According to DFT (LDA), Pb1 Sn1 Te2 (P4/mmm, tetragonal) has a theoretical energy band gap of 0.0 eV. According to evGW0@PBEsol, Al1 As2 Ga2 P1 (Imm2, orthorhombic) has a theoretical energy band gap of 2.0 eV. According to SCAN, B1 Ga1 N2 (P-4m2, tetragonal) (+2% axial strain along [110] at fixed cross-section) has a theoretical energy band gap of 3.6 eV. At the hybrid DFT (HSE06) level, PbMgSe2 (Amm2) shows a theoretical energy band gap of 1.1 eV.